At the PBE+D3(BJ) level, Mo1 Nb2 Re1 S8 (space group Pmm2) (uniaxially strained by -0.8% along [100]) shows a D(E) averaged from about 0.4 eV below to about 0.4 eV above E_F of 0.247 states/eV per atom, an energy difference ΔE with respect to the unstrained lattice of 0.811 meV/atom and a uniaxial stress (+ tensile, − compressive) of -1.667 GPa.

At the HSE06 hybrid DFT level, Pb3Ti2SnO9 (space group P4mm) (+0.75% biaxial strain in the (001) plane) (remark: doubtful: it includes the strain energy of another functional's geometry) shows an energy difference ΔE with respect to the unstrained lattice of 1.601 meV/atom.

At the r2SCAN meta-GGA level, ordered Sr₀.₅Ca₀.₅TiO₃ (space group Cmmm) (-2% isotropic strain within the (001) plane) shows a cell length a of 7.507 Å, a unit-cell edge length b of 7.592 Å, a c lattice constant of 3.968 Å, a mass density of 4.691 g/cc, an average distance from each atom to its closest neighbor of 2.048 Å and a d_min(O–first shell) of 1.908 Å.

According to DFT (PBEsol), AgGaOS (space group P3m1) (at 7.5 GPa) has a cell length a of 3.220 Å, a c lattice constant of 6.705 Å, a mass density of 6.223 g/cc, an average distance from each atom to its closest neighbor of 2.092 Å, a d_min(Ag–first shell) of 2.262 Å and a distance from Ag to its farthest first-shell neighbor of 2.478 Å.

At the SevenNet-l3i5 (machine-learned potential) level, Ir1 Pd3 Si4 (space group P4mm) shows a lowest Γ-point phonon frequency excluding acoustic modes (imaginary reported as negative) of 61.35 cm^-1.

According to PET-OMat-S (machine-learned potential), ordered Na₀.₅Li₀.₅AuGe (space group Imm2) has an average volume per atom of 20 Å3/atom.

At the DFT (PBEsol) level, Ag3Cu2AuSn2 (space group R3m) shows an average volume per atom of 17 Å3/atom.

According to r2SCAN meta-GGA, SiZr2TiO8 (space group C2/m) has a calculated band gap E_g of 1.9 eV.

According to PET-OMAD-S (machine-learned potential), Nb1 O8 Si2 Zr1 (space group I-4m2) (-1.5% isotropic strain within the (110) plane) has an energy difference ΔE with respect to the unstrained lattice of 4.509 meV/atom and a half-trace of the in-plane stress tensor (compression negative) of -4.571 GPa.

According to PBE+U, Co1 F7 Na2 Sc1 (space group C2/m) has a cell length a of 10.68 Å, a unit-cell edge length b of 10.72 Å, a c lattice constant of 7.457 Å and a conventional unit cell angle β of 134.0 degrees.

According to DFT-LDA, Fe2 Ni1 Pd1 Pt2 (space group Cm) (uniaxially strained by +1.2% along [100]) has an average volume per atom of 13 Å3/atom.

According to GLLB-SC, ordered InSe₀.₅S₀.₅ (space group Pmn2₁) has a hole eff. mass (directional harmonic avg.) of 0.779 m₀.